DFT results

r2SCAN+rVV10 predicts that the reaction Si-O + H2O → Si-OH + H-O of one molecule with one Si-O bond in densified vitreous SiO2 (at one 1.62 Å bond picked as typical, with the attacked Si bonded to 4 O, and the leaving O to 2 Si at an angle of 137° to the bond) (remark: the glass is a bond-switching model; rough, as the saddle's unstable mode wasn't resolved; the attacked bond doesn't fully break) has a zero-point energy correction to the transition-state energy relative to the free gas and the empty glass of 0.10 eV.

r2SCAN+rVV10 predicts that an isolated slab with 8 metal-atom layers built from bulk P21/c HfO2 in the (011) orientation (with 3 HF taken up on each face per 37 Å² cell) (remark: not checked against measurements) has a mean metal–ligand bond distance ⟨d⟩ in metal layer 1 numbered from the surface and averaged over the two faces of 2.096 Å, a mean metal–ligand bond distance ⟨d⟩ in metal layer 2 numbered from the surface and averaged over the two faces of 2.111 Å, a mean metal–ligand bond distance ⟨d⟩ in metal layer 3 numbered from the surface and averaged over the two faces of 2.122 Å and a mean metal–ligand bond distance ⟨d⟩ in metal layer 4 numbered from the surface and averaged over the two faces of 2.119 Å.

HISS predicts that an O dangling bond (backed by one Si) with added H near the interface of SiO2 on Si(001) (model 3) (5.4 Å into the amorphous SiO2 from interface 1) (remark: one site in one model; a lower structure may be missing; the same calculation in HSE06 missed its lab check) has a defect passivation energy with chemical potentials set by H2 molecules (Fermi energy at Si midgap, negative if exothermic) of -2.66 eV.

r2SCAN + SOC gives monoclinic Ca2Pd2In intermetallic (C2/c) (r2SCAN structure, axes b < c < a) a resistivity-mean free path product ρλ in the constant-λ approximation (from the orientationally averaged conductivity) of 32.8 ×10⁻¹⁶ Ω m².

HSE06-D3(BJ)//r2SCAN+rVV10 gives the reaction La* + 3 F* + 3 Al(CH3)3(g) → La vacancy + La(CH3)3(g) + 3 AlF(CH3)2(g) at a top La atom (originally bonded to 9 F) on LaF3(0001) facet (1.33 nm² cell) (remark: r2SCAN+rVV10 missed its lab check on which materials etch) an energy change of the overall reaction per etched atom of 7.96 eV.

r2SCAN+rVV10 gives anatase TiO2 with 1 Zr for Ti in 8 formula units ((001) film at -2% biaxial strain, space group P1, the ideal anatase cell's axes a ≤ b) (remark: not checked against measurements; includes local shifts around the defects) an average polar shift of Ti in the a direction of 0.000 Å, a polar displacement parallel to b averaged over titanium sites of 0.000 Å, an avg. Ti polar shift ∥ c of 0.000 Å and a formal-charge ionic polarization of 0.0 μC cm⁻².

PBEsol ΔSCF on r2SCAN geometries predicts that interstitial N next to interstitial O in diamond cubic Si (Fd-3m) (charge +1, atom: O with 3 Si at 1.77 to 1.83 Å, part of the defect) (remark: such values missed their lab check; one k-point can split like atoms by about 0.3 eV) has a ΔEB(O 1s) relative to O_i (q = 0) of 1.95 eV.

DFT (r2SCAN) gives Cl on W sites at the (211) twin boundary in C11b WSi2 (substituting for W 1.5 Å from the boundary plane, one solute atom per 0.85 nm²) (remark: not checked against measurements; the solute relaxes over 1 Å off that site) a segregation energy relative to a substitutional site in bulk WSi2 (negative = favorable segregation) of -2.35 eV.

ωB97M-V without VV10//ωB97X-D3(BJ) predicts that gaseous SeCl4 (name: selenium tetrachloride) (remark: not checked against measurements) has an electronic contribution to the mean static polarizability of 14.9 Å^3.

rev-vdW-DF2//r2SCAN+rVV10 predicts that AlMe3 adsorbed on amorphous InGaZnO4 with 6.9 OH per nm² (coverage 0.86 per nm², intact) (remark: not checked against measurements; one small patch, and a learned potential made the glass; the surface is metastable, as it has a lower form; at best metastable, as a reacted form is lower in r2SCAN+rVV10) has an adsorption energy relative to ½ Al2Me6 of -1.14 eV.

rev-vdW-DF2 gives RhCl3* dissociation to RhCl2* + Cl* at the (111) surface of rhodium (remark: this method puts whole depositions too far uphill) an energy of reaction with all species adsorbed separately of -0.32 eV.

CCSD(T)-corrected RPA+rSE//r2SCAN+rVV10 gives SiMe3Cl adsorbed on β-Si3N4(0001) with 6.0 F and 6.0 NH per nm² (coverage 0.67 per nm², intact) (remark: not checked against measurements) an energy of adsorption, negative when adsorption is favorable of -0.39 eV.

DFT (r2SCAN) gives a Ga atom (bonded to 4 O at 1.80 to 1.92 Å) (the higher in coupling of 2 such) in amorphous multicomponent oxide with In, Ga and Zn cations in a mole ratio of 1:1:2 (defect-free, quenched sample 2) (remark: such values missed their lab check; a learned potential made the glass) a ⁷¹Ga quadrupole coupling C_Q (eQV_zz/h) of 23.7 MHz and an asymmetry parameter η of the electric field gradient tensor of 0.35.

ωB97M-V//ωB97X-D3(BJ) predicts that the Al(SiH3)⁻ + Cl dissociation channel of isolated Al(SiH3)Cl⁻ (remark: not checked against measurements) has a dissociation energy at 0 K of 5.09 eV.

harmonic transition-state theory on RPBE//rev-vdW-DF2 gives CH2NH(ads) → CH2(ads) + NH(ads) on hexagonal MoSi2(10-11) (Si termination) a log10 of the rate constant of the forward reaction in s⁻¹ at 200 °C of -0.7, a log10 of the rate constant of the forward reaction in s⁻¹ at 300 °C of 1.8, a log10 of the rate constant of the forward reaction in s⁻¹ at 400 °C of 3.6, a log10 of the reverse rate coefficient in s⁻¹ per surface site at 300 °C, for unit coverages of the reacting species of -4.3 and a log10 of the probability of reaction per surface impingement from the gas at 300 °C of -5.4.

DFT (r2SCAN) predicts that N_O in rhombohedral LaAlO3 (in its lowest form at each charge) (remark: rough, as the host's stress is far from linear; not checked against measurements) has a rate of change with pressure of ET − EV for the (+3/0) level of -24 meV/GPa and a d[EC − ε(+3/0)]/dP of 18 meV/GPa.